Computed values

We ran r²SCAN+rVV10 on tetragonal In2Sn2Bi in I4/mmm and found that its barycentre of the filled part of the Sn 5p band referenced to the Fermi energy is -3.35 eV, its number of 6s electrons per bismuth atom in filled states is 1.8, its barycentre of the filled part of the Bi 6s band referenced to the Fermi energy is -10.67 eV, its number of 6p electrons per bismuth atom in filled states is 3.0 and its barycentre of the filled part of the Bi 6p band referenced to the Fermi energy is -2.79 eV.

When hexagonal Sc4MgSnC2 in P-6m2 is calculated with r²SCAN, the barycentre of the filled part of the C 2p band referenced to the Fermi energy is -2.24 eV.